Computed values

* AuNa4IBrCl [No. 10], -1.6% uniaxial strain along [001]: MACE-MPA-0 (machine-learned potential) energy relative to the unstrained cell 0.496 meV/atom, uniaxial stress, positive in tension -0.346 GPa
* AlB2-type hafnium diboride: MN12-SX density of states within about 0.2 eV of the Fermi level 0.084 states/eV per atom
* WMnBaO6 [No. 149], +2% uniaxial strain along [11-20], other dimensions held: PBEsol+DMFT largest lasting moment of a d shell in the paramagnet 2.962 μB, largest instantaneous moment of a d shell 3.165 μB
* Bi2RuFeLa6 [No. 160]: AM05 energy of formation -0.46 eV per atom
* Cd2IrSr [No. 8]: HSE06 density of states within about 0.4 eV of the Fermi level 0.427 states/eV per atom
* PtHfS4 [No. 164], on the lattice of HfZrS4: MN12-SX computed band gap 1.86 eV
* AlIn5P4As2 [No. 156]: PET-MAD-S 1.6 (machine-learned potential) energy of formation -0.41 eV per atom
* lanthanum arsenate [No. 141], on the lattice of InAsO4: HSE06 computed smallest direct gap 7.306 eV